Computed values

We ran MACE-MPA-0 (machine-learned potential) on TiTaIn2 (P4/mmm) and found that its mean atomic volume is 19.2 Å³ per atom.

We ran PET-OMat-S (machine-learned potential) on monoclinic WMoTi6Ge4 (C2/m) and found that its bulk modulus is 143 GPa.

We ran TM on tetragonal ZnMg2O3 (I4/mmm) and found that its calculated band-gap energy is 2.44 eV.

When trigonal WZrS2Te2 (P3m1) is calculated with r2SCAN+rVV10 (remark: without LO-TO splitting), the maximum zone-center phonon frequency (no LO-TO splitting) is 369 1/cm.

We ran evGW0@r2SCAN on Ba2Ca2SiGeTe8 (Pm) and found that its calculated band-gap energy is 1.67 eV.

We ran HISS on tetragonal PtLaSiN (P4/nmm) and found that its mean atomic volume is 16.4 Å³ per atom.

When TiN (F-43m) is calculated with DFT (PBEsol), the ΔE_f is -1.58 eV/atom. Experimentally, TiN (fcc metal lattice, Fm-3m) has a formation enthalpy of -337.9 kJ/mol (298 K).

We ran r2SCAN+D3(BJ)-ATM on orthorhombic BiAuNaRb (Ama2) (remark: without LO-TO splitting) and found that its maximum zone-center phonon frequency (no LO-TO splitting) is 154 1/cm.

When cubic ZrO2 is calculated with r2SCAN+D3(BJ), the wavenumber of the lowest-lying optical phonon at the Brillouin zone centre (negative if imaginary) is 251.4 1/cm, the average ε_∞ is 5.309, the isotropically averaged refractive index n(λ → ∞) is 2.304 and the birefringence Δn (n_e − n_o) is 0.000. In experiments on it, the electronic permittivity is 4.8 (cubic) and the refractive index is 2.149 (cubic, single crystal, at 683 nm, cubic phase retained at room temperature). In experiments on ZrO2 (phase not stated), the size of the birefringence is 0.07.

We ran vdW-DF3-opt2 on monoclinic ZnLiNaGeSe4 (Pc) and found that its ΔE_f is -0.71 eV/atom.

We ran r2SCAN meta-GGA on trigonal Zn4SSeTe2 (P3m1) and found that its ΔE_f is -0.68 eV/atom.

We ran HSE06 hybrid DFT on monoclinic Bi3Mn6SeS2 (C2/m) and found that its calculated band-gap energy is 0.00 eV.